First-principles data

PET-MAD, by classical dynamics at 300 K gives SrMg5P4 (space group P-3m1) (temperature: 2400) a linear expansion coefficient α at 300 K from uMLIP molecular dynamics of 17.0 10⁻⁶/K. PET-OMat, by classical dynamics at 300 K predicts that Ca1 F6 Nb1 (space group R$\bar{3}$m) (temperature: 800) has a linear expansion coefficient α at 300 K from uMLIP molecular dynamics of -5.2 10⁻⁶/K.